Computed values

We ran DFT (r2SCAN) on Ni at the Σ13 (431)[-111] symmetric tilt grain boundary in fcc Cu (substituting on the most compressed Cu site, one solute atom per 0.98 nm²) (remark: this method missed its lab check) and found that its segregation energy from a substitutional site in bulk Cu (negative if bound) is 0.02 eV.